Simulation summary

Task: estimate the r2SCAN result for LaRu2RhB2 [Cmmm].
Answer: plasma frequency 4.28 eV, rms Fermi velocity 4.46 ×10⁵ m/s, resistivity times mean free path 13.1 ×10⁻¹⁶ Ω m², lowest plasma frequency 3.63 eV, highest plasma frequency 5.24 eV and resistivity times mean free path along best axis 9.15 ×10⁻¹⁶ Ω m²

Q: What does r²SCAN+rVV10 give for Rb2KOBr [P4/mmm]?
A: The computed least direct gap is 0.89 eV.